DFT results

Crystal  Symmetry  Case  Theory  Remark  Result
V6RhCu  Pm-3, cubic  neutral interstitial carbon (C_i), 32 atoms per supercell  hybrid DFT (HSE06)  -  electronic DOS in a window of about ±0.4 eV centered on the Fermi energy 0.701 states/eV per atom
CaPt2AlGe  P4/nmm, tetragonal  -  DFT (PBEsol)  -  electronic DOS in a window of about ±0.4 eV centered on the Fermi energy 0.516 states/eV per atom
SnSi2Ge3  P2_1, monoclinic  -  DFT (LDA)  -  electronic DOS in a window of about ±0.4 eV centered on the Fermi energy 0.090 states/eV per atom
Hf7ZrN8  P-1, triclinic  -  HSE03  -  electronic DOS in a window of about ±0.4 eV centered on the Fermi energy 0.284 states/eV per atom
NiCuAl2  Fm-3m, cubic  substitutional lithium impurity at the copper site (Li_Cu), site fraction 1/8  SG4  -  electronic DOS in a window of about ±0.4 eV centered on the Fermi energy 0.234 states/eV per atom
CaNi4Sn2  I4/mcm, tetragonal  -  DFT (PBEsol)  -  electronic DOS in a window of about ±0.4 eV centered on the Fermi energy 0.668 states/eV per atom
ThCr2Si2-type LaCo2P2  I4/mmm  Ni substituting for Co, 25% Ni  DFT (LDA)  -  electronic DOS in a window of about ±0.4 eV centered on the Fermi energy 0.882 states/eV per atom
hexagonal ZrO  P-62m  B substituting for O, 1 in 18  HSE12  -  electronic DOS in a window of about ±0.4 eV centered on the Fermi energy 0.111 states/eV per atom
Ba2PtNi  R3m  -  r²SCAN+rVV10  -  electronic DOS in a window of about ±0.4 eV centered on the Fermi energy 0.753 states/eV per atom; spin polarisation in the vicinity of the Fermi level -6.06 %; largest local spin magnetic moment μ_spin 0.417 μ_B
Y4Hf3  I4/mmm, tetragonal  -  DFT (r2SCAN)  -  electronic DOS in a window of about ±0.4 eV centered on the Fermi energy 1.402 states/eV per atom
Cu3Au-type VIr3  -  -  DFT (r2SCAN)  -  electronic DOS in a window of about ±0.4 eV centered on the Fermi energy 0.595 states/eV per atom
InAlBSb3  Imm2, orthorhombic  neutral aluminum vacancy (V_Al), 30 atoms per supercell  HISS  -  electronic DOS in a window of about ±0.4 eV centered on the Fermi energy 0.197 states/eV per atom
Pd3Bi2S2  I2_13, cubic  -  DFT (PBEsol)  -  electronic DOS in a window of about ±0.4 eV centered on the Fermi energy 0.282 states/eV per atom
Mg3WRh4  I4/mmm, tetragonal  neutral antisite rhodium on the tungsten sublattice (Rh_W), 32 atoms per supercell  r²SCAN+SOC  -  electronic DOS in a window of about ±0.4 eV centered on the Fermi energy 0.432 states/eV per atom
Sr2TiMnSe6  P-3m1  -  DFT (PBEsol)  -  electronic DOS in a window of about ±0.4 eV centered on the Fermi energy 0.419 states/eV per atom; spin polarisation in the vicinity of the Fermi level 4.60 %; largest local spin magnetic moment μ_spin 2.672 μ_B; magneto-crystalline anisotropy energy per atom (positive values indicate an easy axis) 0.029 meV/atom; uniaxial magnetocrystalline anisotropy constant Ku (positive for easy axis) 0.199 MJ/m³; orbital part of the moment on the most strongly magnetic element 0.039 μ_B
bcc Fe  Im-3m  Pd substituting for Fe, 12.5% Pd  DFT (r2SCAN)  -  electronic DOS in a window of about ±0.4 eV centered on the Fermi energy 0.607 states/eV per atom; spin polarisation in the vicinity of the Fermi level -57.65 %; total magnetic moment per cell 19.72 μ_B; largest local spin magnetic moment μ_spin 2.959 μ_B
Hf2TiSe4Te2  -  neutral hafnium vacancy (V_Hf) (next to 3 Se and 3 Te) in a sheet, 27 atoms per supercell  optB88-vdW  -  electronic DOS in a window of about ±0.4 eV centered on the Fermi energy 0.231 states/eV per atom
Ni8Au  I4/mmm, tetragonal  -  AM05  -  electronic DOS in a window of about ±0.4 eV centered on the Fermi energy 1.549 states/eV per atom; spin polarisation in the vicinity of the Fermi level -62.46 %; largest local spin magnetic moment μ_spin 0.580 μ_B
Co3Zn  P-6m2, hexagonal  -  MS-PBEl  -  electronic DOS in a window of about ±0.4 eV centered on the Fermi energy 0.724 states/eV per atom; spin polarisation in the vicinity of the Fermi level -49.23 %; largest local spin magnetic moment μ_spin 1.839 μ_B
Si2GeSn  R-3m  P substituting for Si (next to 1 Si and 3 Sn), 1 in 16  DFT (r2SCAN)  -  electronic DOS in a window of about ±0.4 eV centered on the Fermi energy 0.179 states/eV per atom
Mg5Sc3  Cmmm  -  TPSS  -  electronic DOS in a window of about ±0.4 eV centered on the Fermi energy 0.873 states/eV per atom
ScAuAl  P-62c  Pd substituting for Au (next to 6 Al and 3 Sc), 1 in 12  DFT (PBEsol)  doubtful: the cells may differ in a second way, such as a distortion that only some of them made, so their differences needn't come from the stated change  electronic DOS in a window of about ±0.4 eV centered on the Fermi energy 0.381 states/eV per atom
Nb3Rh  Pm-3n, cubic  substitutional tin impurity at the rhodium site (Sn_Rh), site fraction 1/8  DFT (LDA)  -  electronic DOS in a window of about ±0.4 eV centered on the Fermi energy 0.930 states/eV per atom
RuRh4  C2/m, monoclinic  -  DFT (r2SCAN)  -  electronic DOS in a window of about ±0.4 eV centered on the Fermi energy 1.183 states/eV per atom; GH 175.1 GPa; Hill-averaged Young's modulus 437.9 GPa; VRH Poisson's ratio 0.251; isotropic aggregate VP 6.500 km s⁻¹; transverse elastic wave velocity in the polycrystal 3.750 km s⁻¹